{"formula": "In5N3P2", "sg": "R3m", "xc": "r²SCAN", "formation energy [eV/atom]": -0.05}
{"formula": "RbLiAg2Se2", "sg": "C2/m", "xc": "r2SCAN+D3(BJ)-ATM", "formation energy [eV/atom]": -0.69}
{"formula": "Rb2PdPtO4", "sg": "Amm2", "xc": "LDA", "formation energy [eV/atom]": -1.20}
{"formula": "TlPbI3", "sg": "Cmcm", "xc": "r²SCAN", "formation energy [eV/atom]": -0.91}
{"formula": "La2Bi2In2O", "sg": "I4/mmm", "xc": "optB86b-vdW", "formation energy [eV/atom]": -0.74}
{"formula": "Li8Pb", "sg": "I4/mmm", "xc": "vdW-DF-C09", "formation energy [eV/atom]": -0.13}
{"formula": "Mo2TaS6", "sg": "C2/m", "xc": "rVV10", "formation energy [eV/atom]": -0.93}
{"formula": "Nb3Ga2", "sg": "P4/mbm", "xc": "GGA-PBEsol", "formation energy [eV/atom]": -0.39}
{"formula": "Ca2CrRh3", "sg": "R-3m", "xc": "r²SCAN", "remark": "doubtful: it includes the strain energy of another functional's geometry", "formation energy [eV/atom]": -0.33}
{"formula": "SnMo3S2Te6", "sg": "P3m1", "xc": "LDA", "remark": "doubtful: it includes the strain energy of another functional's geometry", "formation energy [eV/atom]": -0.34}
{"formula": "Rb4TlH5", "sg": "R-3m", "xc": "PBEsol+D3", "remark": "doubtful: it includes the strain energy of another functional's geometry", "formation energy [eV/atom]": -0.18}
{"formula": "Cd3BeS3Se", "sg": "P4/mmm", "xc": "SOGGA", "remark": "doubtful: it includes the strain energy of another functional's geometry", "formation energy [eV/atom]": -0.34}
{"formula": "MgZnSe2", "sg": "P3m1", "xc": "PET-MAD-S 1.6 (machine-learned potential)", "formation energy [eV/atom]": -1.15}
{"formula": "TiMn4Mo", "sg": "F-43m", "xc": "AM05", "formation energy [eV/atom]": -0.19}
{"formula": "Rh5Zn4Al", "sg": "P4/mmm", "xc": "GGA-PBEsol", "formation energy [eV/atom]": -0.54}
{"formula": "WSnSSe2Te", "sg": "P3m1", "xc": "SevenNet-l3i5 (machine-learned potential)", "remark": "doubtful: it includes the strain energy of another functional's geometry", "formation energy [eV/atom]": -0.18}